[HSE] CaAl2Te4 [I422, tetragonal]: computed energy band gap = 2.06 eV
[r²SCAN] Ti4SnSbN2 [P-6m2]: reflectance at 450 nm = 51 %, reflectance at 550 nm = 50 %, reflectance at 633 nm = 54 %, reflectance at 650 nm = 54 %